First-principles data

Crystal, Symmetry, System, Method, Remark, Result
TiSi (titanium silicide), No. 62, -, RPBE, not checked against measurements, Schottky defect formation energy per formula unit (defects far apart) 4.19 eV; antisite pair formation energy (defects far apart) 6.42 eV; Ti Frenkel pair formation energy (defects far apart) 7.91 eV; Si Frenkel pair formation energy (defects far apart) 6.12 eV
Mn-decorated Σ13 [001](320) symmetrical tilt boundary in fcc copper, -, "substituting for Cu, 1.45 solute atoms per nm²", LDA + Landauer transport, the same calculation in r2SCAN missed its lab check on pure metals' clean boundaries; what a magnetic solute adds depends strongly on the functional; may not be converged, specific resistance of one spin channel alone (spin up) 0.253 fΩ m²; specific resistance of one spin channel alone (spin down) 0.489 fΩ m²